{"formula": "ZnScCrO4", "sg": "Imma", "xc": "r²SCAN+U", "hole eff. mass (c direction) [m_0]": 2.0, "hole effective mass along the b axis [m_0]": 3.9, "m*_h,a [m_0]": 6.8}
{"formula": "Mg2HgCdSe4", "sg": "No. 121", "xc": "r²SCAN+rVV10 shifted to the HSE06 gap", "calculated E_onset − E_g [eV]": 0.03, "direct optical absorption onset E_onset at 10 μm⁻¹ [eV]": 3.16, "optical absorption coefficient for vertical transitions at a wavelength of 589 nm [per μm]": 1.9, "ideal PCE at 0.5 μm absorber thickness (direct transitions only) [%]": 21.6}